According to r2SCAN+rVV10, the reaction SnCl2(g) + H* → SnHCl2* (insertion in a surface bond) at a surface Si atom on (110)-oriented Si surface capped with H atoms (1.25 nm² cell) has a ΔZPE‡ relative to the adsorbed pre-reaction complex of -0.05 eV, a zero-point energy correction to the transition-state energy relative to the separated reactants of -0.05 eV, a zero-point correction to the adsorption energy of the unreacted molecule of 0.00 eV and a zero-point correction to the reaction energy (from the separated reactants to the product) of 0.01 eV.